DFT results

Mn2Co3Al (Cmmm) / r²SCAN / longest distance from Al to its first shell of neighbours: 2.855 Å
Ni2Al intermetallic (#36) / r²SCAN / longest distance from Al to its first shell of neighbours: 2.582 Å
TlAl2Ir3Mn3Ta3 (#44), -1.5% (001) biaxial strain / r²SCAN / longest distance from Al to its first shell of neighbours: 2.630 Å / strain normal to the (001) plane: 1.457 %
Al3Ga2P3As2 (#44), at a pressure of 3 GPa / r²SCAN / longest distance from Al to its first shell of neighbours: 2.419 Å / change in volume: -3.305 %
V5Al intermetallic (#65), at a pressure of 15 GPa / r²SCAN / longest distance from Al to its first shell of neighbours: 2.979 Å / change in volume: -7.073 %
scandium indium aluminum nitride (ScInAl2N4) (#12), -1% (001) biaxial strain / r²SCAN / longest distance from Al to its first shell of neighbours: 2.103 Å / strain normal to the (001) plane: 0.744 %
AlCdSiN3 (#4), +3% (100) biaxial strain / HSE / longest distance from Al to its first shell of neighbours: 1.954 Å / strain normal to the (100) plane: -1.875 %
Al2InPAs2 (#44), at a pressure of 0.5 GPa / r²SCAN / longest distance from Al to its first shell of neighbours: 2.459 Å / change in volume: -0.662 %
Al4AsSb3 (Amm2), at 3 GPa / r²SCAN / longest distance from Al to its first shell of neighbours: 2.646 Å / change in volume: -4.471 %
indium gallium aluminum phosphide (InGaAl2P4) (#38), +0.5% (001) biaxial strain / r²SCAN / longest distance from Al to its first shell of neighbours: 2.417 Å / strain normal to the (001) plane: -0.494 %
Ag2Zn2AlGaTe6 (P1) / HSE / longest distance from Al to its first shell of neighbours: 2.688 Å
C54 Al2Ru, [010] axis strained uniaxially by -1.5% / HSE / longest distance from Al to its first shell of neighbours: 2.709 Å / mean transverse strain: 0.251 %
gallium aluminum nitride (GaAlN2) (#59) / r²SCAN / longest distance from Al to its first shell of neighbours: 2.064 Å
Al2In2N3As (#6), -2% (001) biaxial strain / r²SCAN / longest distance from Al to its first shell of neighbours: 1.980 Å / strain normal to the (001) plane: 1.611 %
AlB2PAs2 (Imm2) / GGA-PBEsol / longest distance from Al to its first shell of neighbours: 2.439 Å
cobalt aluminum germanide (Co3Al2Ge2) (#71), +1% (100) biaxial strain / r²SCAN / longest distance from Al to its first shell of neighbours: 3.018 Å / strain normal to the (100) plane: -0.694 %
AlIn4Sb3P2 (#8), -0.5% (001) biaxial strain / r²SCAN / longest distance from Al to its first shell of neighbours: 2.679 Å / strain normal to the (001) plane: 0.481 %
InAl4P3As2 (Imm2) / HSE / longest distance from Al to its first shell of neighbours: 2.463 Å
silver aluminum telluride (AgAlTe2) (#31), -1.6% (100) biaxial strain / r²SCAN / longest distance from Al to its first shell of neighbours: 2.739 Å / strain normal to the (100) plane: 1.629 %
Al5P4As (#44), at a pressure of 2 GPa / r²SCAN / longest distance from Al to its first shell of neighbours: 2.428 Å / change in volume: -2.150 %
Al3N2P (Imm2), +1.6% biaxial strain in the (001) plane / r²SCAN / longest distance from Al to its first shell of neighbours: 1.965 Å / strain normal to the (001) plane: -1.855 %
AlSiTe3 (C2/m), +1% biaxial strain in the (001) plane / r2SCAN+rVV10 / longest distance from Al to its first shell of neighbours: 2.857 Å / strain normal to the (001) plane: -0.428 %
Ag4Al (Immm), at 10 GPa / r²SCAN / longest distance from Al to its first shell of neighbours: 2.851 Å / change in volume: -7.322 %